First-principles data

The (100) surface plane of Mo2Hf2CN (Cmmm) (thickness t = 10.4 Å) was studied in DFT-PBE, where its workfunction equals 3.71 eV. The (010) surface plane of InScN2 (C2/m) (thickness t = 4.8 Å) was studied in DFT-PBEsol, where its workfunction equals 4.14 eV. The (11-20) surface plane of FeCo (P-6m2) (thickness t = 4.9 Å) was studied in DFT (LDA) (remark: doubtful), where its workfunction equals 4.34 eV. Within DFT-PBEsol, the (0001) surface plane of CrSr3N3 (P6_3/m) (thickness t = 7.8 Å) (remark: doubtful: a reported test of magnetic order or of stability may not show what is said of it) is found to have a workfunction of 2.62 eV. Within DFT-PBE, the (110) surface plane of Pd2BC2 (I4/mmm) (thickness t = 4.1 Å) is found to have a workfunction of 4.86 eV. The (001) surface of Rh (Fm-3m) (15.2 Å film) was studied in DFT-PBE, where its workfunction equals 5.09 eV. Experiment gives Rh (fcc, Fm-3m) a work function of 4.75 eV (polycrystal). The (100) surface plane of CrCuF4 (Cmmm) (thickness t = 13.5 Å) was studied in DFT-PBE, where its workfunction equals 5.57 eV. A (11-20)-oriented film of Hf (roughly 10 Å in thickness, outermost Hf sites occupied by Zr) was studied in DFT-PBE, where its workfunction equals 3.08 eV. The (100) surface plane of Cu3Se2 (P-42_1m) (thickness t = 9.4 Å) was studied in DFT-PBE, where its workfunction equals 5.30 eV. Within DFT-PBEsol, the (110) surface of AgCoAl (I4mm) (8.2 Å film) is found to have a workfunction of 4.70 eV. Within DFT-PBE, the (100) surface plane of CoLiAs (P4/nmm) (thickness t = 9.4 Å) is found to have a workfunction of 4.19 eV. The (010) surface of TiPdSi2 (P21/m) (5.3 Å film) was studied in DFT-PBE, where its workfunction equals 4.35 eV. Within DFT-r2SCAN, the (110) surface plane of Cu2ZrSc (P4/mmm) (thickness t = 4.5 Å) is found to have a workfunction of 3.58 eV. Within DFT-PBE, the (010) surface plane of V3TiO8 (Immm) (thickness t = 9.7 Å) is found to have a workfunction of 5.60 eV. Within DFT-PBEsol, the (100) surface plane of Pd2GeSi (Pmn2_1) (thickness t = 5.2 Å) is found to have a workfunction of 4.59 eV. The (010) surface plane of Ti6CN5 (C2/m) (thickness t = 13.6 Å) was studied in DFT-r2SCAN, where its workfunction equals 2.94 eV. The (11-20) surface plane of rhombohedral NiS (thickness t = 4.7 Å) was studied in DFT-PBEsol, where its workfunction equals 5.15 eV. Within RPBE, the (11-20) surface plane of TaYC2 (R-3m) (thickness t = 6.5 Å) is found to have a workfunction of 2.83 eV. Within DFT-PBE, the (010) surface plane of MoW (Cmmm) (thickness t = 13.5 Å) is found to have a workfunction of 4.68 eV. The (010) surface plane of Mo2WTa (Cmm2) (thickness t = 6.8 Å) was studied in DFT-r2SCAN, where its workfunction equals 4.77 eV. The (010) surface plane of AlCuAg2 (Cm) (thickness t = 4.4 Å) was studied in DFT-PBEsol, where its workfunction equals 4.38 eV. The (010) surface plane of TiSi (Cmmm) (thickness t = 6.2 Å) was studied in DFT-PBEsol, where its workfunction equals 3.64 eV. The (100) surface plane of Zr3ScSi4 (Imm2) (thickness t = 9.5 Å) was studied in DFT (LDA), where its workfunction equals 3.76 eV. Within DFT-r2SCAN, the (100) surface plane of PdNiLi4As4 (C2/m) (thickness t = 6.3 Å) is found to have a workfunction of 3.31 eV.